{"compound": "Cd1 Cu4 Pd15", "space_group": "#123", "method": "r2SCANh", "largest atomic magnetic moment [μ_B]": 0.37, "saturation magnetisation μ_0M_s [T]": 0.18}
{"compound": "MnFeGa2", "space_group": "P4/mmm", "system": "(110) surface", "method": "r2SCAN", "surface energy per unit area [J/m^2]": 1.55}
{"compound": "SrAlIO6", "space_group": "P-31c", "method": "HSE06", "calculated bandgap energy [eV]": 4.98}
{"compound": "FeCoSi", "space_group": "Pnma", "method": "r2SCAN", "shear modulus [GPa]": 89, "Young's modulus [GPa]": 232}
{"compound": "In2 Te4 V1", "space_group": "#164", "method": "the RPA on the spins' coupling (on r2SCAN+U's orbitals)", "remark": "too small to rank the orders", "RPA energy difference ΔE = E(AFM) − E(FM) [meV per magnetic atom]": 0.0}
{"compound": "Al1 F6 Li3", "space_group": "#33", "method": "r2SCAN", "calculated bandgap energy [eV]": 9.29}
{"compound": "Cu1 Sc2 Si2 (31-1)", "space_group": "#12", "method": "r2SCAN", "surface energy per unit area [J/m^2]": 1.52}
{"compound": "Hf1 N2 W1", "space_group": "#123", "system": "spin-restricted", "method": "r2SCAN", "calculated bandgap energy [eV]": 0.00}
{"compound": "Al1 Cs2 F6 Li1", "space_group": "#164", "method": "r2SCAN", "magnetic moment [Bohr magnetons per atom]": 0.00}
{"compound": "Cd1 Mn3 Pd12", "space_group": "#123", "method": "r2SCAN", "shear modulus [GPa]": 50, "Young's modulus [GPa]": 136}
{"compound": "Ga2 Ge1 Mg1 N4", "space_group": "#121", "method": "r2SCAN", "mass per unit volume [g/cm^3]": 5.25, "signed distance to the hull of all other phases (positive above) [meV/atom]": 23, "cohesive energy [eV/atom]": 4.45}
{"compound": "Mn1 Pd6 Zn5", "space_group": "#65", "method": "r2SCAN", "shear modulus [GPa]": 60, "Young's modulus [GPa]": 159}
{"compound": "Ga1 Mn5", "space_group": "#65", "method": "r2SCAN+DMFT at 600 K with a fixed double counting", "DMFT magnetic-ion character of the band-edge states (lesser of the two edge values, 0 if there is no gap or a broad band defines it) [%]": 0.00, "average long-lived magnetic moment of the Mn atoms from DMFT [μ_B]": 3.13}
{"compound": "I4 Na1 Sb1", "space_group": "#12", "method": "the RPA on formation and cohesion (on r2SCAN's orbitals)", "RPA atomization energy per atom [eV/atom]": 2.12, "formation energy E_f at the RPA level [eV/atom]": -0.71}
{"compound": "B2 Bi1 O6 Y1", "space_group": "#148", "method": "the RPA on a reaction (on r2SCAN's orbitals, with some energies from r2SCAN)", "remark": "from its rivals", "mean discharge potential against lithium with a lower cut-off of 1.5 V from the random-phase approximation (RPA) [V]": 2.45}
{"compound": "cubic K₃Sb", "method": "r2SCAN", "magnetic moment [Bohr magnetons per atom]": 0.00}
{"compound": "Pd1 Ta1", "space_group": "#129", "method": "the RPA on the bulk modulus (on r2SCAN's orbitals)", "random phase approximation (RPA) bulk modulus B [GPa]": 233}
{"compound": "F6 Fe1 In1", "space_group": "#148", "method": "the RPA on the spins' coupling (on r2SCAN+U's orbitals)", "remark": "too small to rank the orders", "RPA energy difference ΔE = E(AFM) − E(FM) [meV per magnetic atom]": -2}
{"compound": "O1 S2 Sc2", "space_group": "#12", "method": "diffusion Monte Carlo on cohesion (with LDA's fixed nodes)", "DMC cohesive energy [eV/atom]": 5.92}
{"compound": "La2 Sr1 Te4 (100)", "space_group": "#122", "system": "different surface termination", "method": "r2SCAN", "remark": "may be polar", "surface energy per unit area [J/m^2]": 0.64}
{"compound": "Dy1 Ga1 Zn1", "space_group": "#194", "method": "r2SCAN", "mass per unit volume [g/cm^3]": 8.29, "signed distance to the hull of all other phases (positive above) [meV/atom]": 29, "DOS at the Fermi level [per eV per atom]": 0.38}
{"compound": "Ruddlesden-Popper Sr₃Mo₂O₇", "space_group": "#139", "method": "r2SCAN", "mass per unit volume [g/cm^3]": 5.79, "signed distance to the hull of all other phases (positive above) [meV/atom]": 0, "cohesive energy [eV/atom]": 5.75, "DOS at the Fermi level [per eV per atom]": 0.35}
{"compound": "Cd3 Hg2 S4 Se1", "space_group": "#44", "method": "r2SCAN", "shear modulus [GPa]": 16, "Young's modulus [GPa]": 43}
{"compound": "KNa4Cl5", "space_group": "R-3m", "method": "the RPA on the volume (on PBEsol's orbitals)", "volume in the random-phase approximation [Å³/atom]": 23.29}